First-principles data

- perovskite SrTiO3 with 6 Ca for Sr and 6 Zr for Ti in 8 formula units, one quasi-random cell, stress-free: DFT (LDA) (remark: not checked against measurements; the perovskite cell's tilts and polarity may come from its cation order) energy of formation from the perovskites, 0.25 SrTiO3 + 0.75 CaZrO3 109.9 meV per formula unit